Computed values

Compound; Space group; System; Functional; Remark; Result
diffusion of the pair of substitutional Mg and a vacancy on Si sites along the Σ11 (113)[1-10] symmetric tilt grain boundary in fluorite NiSi2; -; -; PBEsol; not checked against measurements; "migration barrier along [1-10] 2.09 eV; migration barrier along [33-2] 2.75 eV; migration barrier along the easiest direction, referenced to bulk 0.84 eV; migration barrier in the easiest direction minus the bulk's, plus the segregation energy -0.44 eV"
ZrSi2; Cmcm; Fe migration by the interstitial mechanism, axes c < a < b; RPBE on r2SCAN geometries; not checked against measurements; "in-plane migration barrier, (010) plane 3.70 eV; upper bound on the 3D migration barrier 5.09 eV; dissolution energy of Fe at the rate-limiting saddle point (reference: bulk iron) 2.76 eV"
boundary diffusion of the substitutional-Cu/Ru-site-vacancy pair along the Σ3 (112) symmetric tilt boundary with [1-10] tilt axis in CsCl-type RuAl; -; -; RPBE; not checked against measurements; migration barrier along [1-10] 2.19 eV
diffusion of the interstitial B in bulk MnP-type NiSi; -; -; RPBE; not checked against measurements; diffusion barrier 0.79 eV
diffusion of the Al vacancy in bulk θ-CuAl2; -; -; r2SCAN; this method missed its lab check; diffusion barrier 0.56 eV
diffusion of the pair of substitutional Ag and a vacancy on Ni sites along the Σ5 (310)[001] symmetric tilt grain boundary in CsCl-type NiAl; -; -; PBEsol; "not checked against measurements; a path might leave an antisite behind; a lower path may exist"; "migration barrier along [1-30] 3.92 eV; migration barrier along the easiest direction, referenced to bulk -0.50 eV; migration barrier in the easiest direction minus the bulk's, plus the segregation energy -2.00 eV"
HfB2; P6/mmm; Re migration by the interstitial mechanism; PBEsol on r2SCAN geometries; not checked against measurements; "in-plane migration barrier, (001) plane 2.80 eV; migration barrier in all three dimensions 3.07 eV; relative energy of the true interstitial configuration, referenced to the most stable configuration with the atom on a host site 2.12 eV; migration barrier for purely interstitial diffusion, without occupying a host lattice site 0.68 eV"
CW; P-6m2; Hf diffusing by the vacancy mechanism, W-site substitutional–vacancy pair, vacancy also on the W site; RPBE on r2SCAN geometries; "not checked against measurements; activation energies built on it missed their lab check"; "in-plane migration barrier, (001) plane 3.79 eV; upper bound on the 3D migration barrier 3.86 eV; peak energy of the highest impurity–vacancy exchange step, measured from the most strongly bound impurity–vacancy pair 2.13 eV"
CZr; Fm-3m; Ir diffusing by the vacancy mechanism, Zr-site substitutional–vacancy pair, vacancy also on the Zr site; optB86b-vdW on r2SCAN geometries; "not checked against measurements; a lower path may be missing; activation energies built on it missed their lab check"; "migration barrier in all three dimensions 5.51 eV; peak energy of the highest impurity–vacancy exchange step, measured from the most strongly bound impurity–vacancy pair 5.33 eV"
diffusion of the pair of substitutional Sb and a vacancy on Si sites along the coincidence interface of tetragonal MoSi2(110) with Si-terminated 3C-SiC(111); -; coincidence-site match of 4:9 surface cells, θ = 0.1°, SiC strain -2%, -2.3%; r2SCAN; "this method missed its lab check; an idealized interface"; "migration barrier along [-111] 2.04 eV; E_m in the plane, perpendicular to [-111] 2.04 eV; migration barrier along the easiest direction, referenced to bulk 1.07 eV; migration barrier in the easiest direction minus the bulk's, plus the segregation energy -0.15 eV"
c-In2O3; -; migration of the Sc_In–v_In pair, path: the lowest for long-range travel, charge -3; PBEsol; not checked against measurements; activation energy for migration 2.09 eV
MoSi2; I4/mmm; Rh diffusing by the vacancy mechanism, Mo-site substitutional–vacancy pair, vacancy also on the Mo site; RPBE on r2SCAN geometries; "not checked against measurements; an upper bound; activation energies built on it missed their lab check"; "in-plane migration barrier, (001) plane 5.59 eV; upper bound on the 3D migration barrier 6.83 eV; peak energy of the highest impurity–vacancy exchange step, measured from the most strongly bound impurity–vacancy pair 3.56 eV"